Calculated properties

| Crystal | Symmetry | Case | Theory | Remark | Result |
|---|---|---|---|---|---|
| AlFeTl | I4mm | in the unit cell of FeGeAl | r²SCAN | - | density of states within about 0.2 eV of the Fermi energy 0.469 states/eV per atom; avg. Fermi velocity v_F 1.328 10⁵ m/s |
| BiSb3Y4 | Cmmm | under an applied pressure of 4 GPa | PBEsol | - | density of states within about 0.2 eV of the Fermi energy 0.152 states/eV per atom |
| Mo4TaW5 | P4/mmm | - | LDA | doubtful | density of states within about 0.2 eV of the Fermi energy 0.581 states/eV per atom |
| Fe5CoNi | R3m | +3% biaxial strain in the (10-10) plane | PBEsol | doubtful: the cells may be in different spin or electronic states, so their differences needn't come from the stated change | density of states within about 0.2 eV of the Fermi energy 1.387 states/eV per atom; degree of spin polarisation around E_F -11.89 %; maximum spin magnetic moment on a single atom 2.337 Bohr magnetons; elastic strain energy 21.21 meV/atom; mean in-plane stress σ_∥ (positive = tensile) 6.766 GPa |